DFT results

Crystal  Symmetry  System  Method  Remark  Result  measured
trigonal zirconium(IV) selenide (ZrSe2)  P-3m1, trigonal  at 2 GPa  DFT (LDA)  doubtful  density of electronic states g(E) within roughly 0.2 eV on either side of the Fermi level 0.137 states/eV per atom  -
hexagonal manganese monoantimonide  -  -  DFT (PBEsol)  -  density of electronic states g(E) within roughly 0.2 eV on either side of the Fermi level 0.739 states/eV per atom; spin polarization near the Fermi level -25.14 %; largest local spin magnetic moment μ_spin 2.900 Bohr magnetons  ordered moment 3.3 μB (NiAs type, powder, for Mn, 293 K, magnetic form factor extrapolated to zero scattering vector, neutron diffraction)
monoclinic Hf2Ti3N5  C2/m, monoclinic  -  SCAN  -  density of electronic states g(E) within roughly 0.2 eV on either side of the Fermi level 0.401 states/eV per atom  -
tetragonal Fe6CoPt  P4/mmm, tetragonal  +1.6% biaxial strain in the (100) plane, other dimensions held  DFT (PBEsol)  -  density of electronic states g(E) within roughly 0.2 eV on either side of the Fermi level 0.630 states/eV per atom; spin polarization near the Fermi level -43.52 %; largest local spin magnetic moment μ_spin 2.732 Bohr magnetons; E_strained − E_unstrained 8.794 meV per atom; mean in-plane stress σ∥ (positive = tensile) 7.440 GPa  -
orthorhombic FeCoPtRh  Pmmm, orthorhombic  on the lattice of FeCoPtNi  DFT (PBEsol)  -  density of electronic states g(E) within roughly 0.2 eV on either side of the Fermi level 1.129 states/eV per atom; average band velocity magnitude at EF 3.063 10⁵ m/s; spin polarization near the Fermi level 17.91 %; largest local spin magnetic moment μ_spin 2.650 Bohr magnetons  -
orthorhombic TiGeSi  Fdd2, orthorhombic  +1.6% biaxial strain in the (001) plane  DFT (r2SCAN)  -  density of electronic states g(E) within roughly 0.2 eV on either side of the Fermi level 0.349 states/eV per atom  -
TaSiCSn  Pmm2  -  DFT (r2SCAN)  -  density of electronic states g(E) within roughly 0.2 eV on either side of the Fermi level 0.529 states/eV per atom; average band velocity magnitude at EF 3.788 10⁵ m/s  -
MnCo  P-6m2  +3% uniaxial strain along [0001], other dimensions held  DFT (LDA)  -  density of electronic states g(E) within roughly 0.2 eV on either side of the Fermi level 1.320 states/eV per atom; average band velocity magnitude at EF 3.222 10⁵ m/s; E_strained − E_unstrained 16.57 meV per atom; σ (uniaxial, tension positive) 17.40 GPa  -